DFT results

RPBE//rev-vdW-DF2 run on reaction H2* + Br* → HBr* + H* on Si-terminated ZrSi2(021) (axes c < a < b) (remark: not checked against measurements) finished: energy change of the surface reaction, each species adsorbed on its own = 0.96 eV
optB88-vdW//rev-vdW-DF2 run on the reaction Mo(NH3)(PF3)4* → Mo(PF3)4* + NH3* on Mo/N-terminated β-Mo2N(001) (remark: this method puts whole depositions too far uphill; the program warned about an electronic state) finished: energy change of the surface reaction, each species adsorbed on its own = -1.49 eV
RPBE//rev-vdW-DF2 run on reaction Al(C2H5)(dmap)* → Al(C2H5)* + dmap* on Al/Cu-terminated η2-CuAl(001) (axes b < c < a), dmap: 1-dimethylamino-2-propoxide (remark: this method puts whole depositions too far uphill) finished: energy change of the surface reaction, each species adsorbed on its own = 0.24 eV
r2SCAN on r2SCAN+rVV10 geometries run on Si₄₀C₄₄H₆₀ model of a-SiC:H at 42 at% H, reaction Si-CH3 + H2S → Si-SH + CH4 of one molecule with one Si-CH3 bond, 3 typical bonds, averaged (remark: the same calculation in r2SCAN+rVV10 missed its lab check on reaction energies; the glass is a bond-switching model) finished: ΔE_r (free gas + empty glass → reacted glass + free gaseous byproduct, < 0 if favorable) = -0.82 eV
HSE06-D3(BJ)//r2SCAN+rVV10 run on Ge-terminated Si(001)-(2×1), clean apart from the reaction site, with Ge as the top atomic layer, reaction SiH2Cl* → SiH2* + Cl* (decomposition of an adsorbed fragment; the group's Cl moves to a surface Ge atom that is three or more bonds from its site, and its Si atom bonds to a surface Ge atom that is two bonds from its site) at the two atoms of one dimer (Ge-SiH2Cl and Ge-Cl), slab model with a 2.36 nm² lateral cell (remark: not checked against measurements; the reference surface relaxed to a lower form) finished: ΔE_r (product at best site found) = -0.01 eV
rev-vdW-DF2 run on reaction TiCp2* → Ti(Cp)* + (Cp)* on Si-terminated TiSi(210) (axes b < c < a) (remark: this method puts whole depositions too far uphill; the surface itself rearranges) finished: energy change of the surface reaction, each species adsorbed on its own = -0.19 eV
rev-vdW-DF2 run on reaction Ru(acac)2(CO)2* + H* → Ru(acac)(CO)2* + Hacac* on Al-terminated RuAl(100), Hacac: acetylacetone (enol), acac: acetylacetonate (remark: this method puts whole depositions too far uphill) finished: energy change of the surface reaction, each species adsorbed on its own = -1.57 eV
RPBE//rev-vdW-DF2 run on surface reaction of acac ligands with adsorbed H₂O₂ to adsorbed Hacac and OOH on Cu(111), Hacac: acetylacetone (enol), acac: acetylacetonate (remark: not checked against measurements) finished: energy change of the surface reaction, each species adsorbed on its own = -0.18 eV